Computed values

Compound	System	Method	Remark	Gibbs energy change ΔG for forming the prereaction complex from the separated reactants at 25 °C [kJ mol⁻¹]	Free energy of TS1 with respect to the isolated reactants at 25 °C (Si–O formation with 2 H transfers) [kJ mol⁻¹]	ΔGIM relative to the sum of the isolated reactants (adduct intermediate, T = 25 °C) [kJ mol⁻¹]	ΔG of TS2 vs. separated reactants (Si–O cleavage, 25 °C) [kJ mol⁻¹]	G_rel of the product complex (25 °C, reference: infinitely separated reactants) [kJ mol⁻¹]
Si-O bond breaking by OH⁻(aq) in SiO2 modeled as a Si(OH)2F-OSiH3 cluster	4 extra explicit H2O, [etchant] = 1 M, associative pathway	PBE0-D3(BJ)/SMD//B3LYP-D4	this method missed its lab check	-36.3	26.7	-18.9	14.1	-28.2